With PBE+D3(BJ), we obtain for a neutral selenium antisite on the sulfur site (site 4 of 4) in SSeSn (space group P3m1) (36-atom cell) a mean outward shift of the defect site's first shell of neighbours of 0.035 Å and a largest shift of a host atom of 0.036 Å.

Calculations on a neutral cesium vacancy (12-fold site) in Cs3NbO8 (space group I-42m) (48-atom cell) with r²SCAN yield a mean outward shift of the defect site's first shell of neighbours of 0.081 Å and a largest shift of a host atom of 0.220 Å.

Calculations on a neutral tellurium vacancy (site 1 of 5) in Bi2SSb2Te5 (space group Cm) (30-atom cell) with rVV10 yield a mean outward shift of the defect site's first shell of neighbours of -0.224 Å and a largest shift of a host atom of 0.237 Å.

With r²SCAN, we obtain for a neutral niobium vacancy (site 1 of 3) in MoNb (space group Cmm2) (24-atom cell) a mean outward shift of the defect site's first shell of neighbours of -0.022 Å and a largest shift of a host atom of 0.076 Å.